Simulation summary

formula & case & functional & result \\
\hline
Si3N4 & recoiling N atom, β-Si3N4 structure, off the threefold axes, bonded to 3 Si, 182-atom cell at 0 K, kicked along [-0.17 0.03 0.14 1], 56° from pointing at a bonded neighbour, on a line that passes 1.4 Å from the Si atom 1.0 Å ahead & r²SCAN molecular dynamics & greatest kinetic energy of any other atom (after a recoil of 11.9 eV) 1.5 eV; greatest kinetic energy of any other atom (after a recoil of 14.3 eV) 1.8 eV; greatest kinetic energy of any other atom (after a recoil of 17.2 eV) 1.3 eV; greatest kinetic energy of any other atom (after a recoil of 18.8 eV) 1.6 eV; greatest kinetic energy of any other atom (after a recoil of 20.6 eV) 1.2 eV \\
Si2N2O & O knock-on, sinoite structure, c < b < a, PKA bonded to 2 Si, 200-atom supercell, 0 K, recoil direction about 3° from [0-10] and 100° from the direction to a bonded neighbor & r²SCAN molecular dynamics & greatest kinetic energy of any other atom (after a recoil of 11.9 eV) 1.8 eV; greatest kinetic energy of any other atom (after a recoil of 13.1 eV) 1.8 eV; greatest kinetic energy of any other atom (after a recoil of 14.3 eV) 1.4 eV \\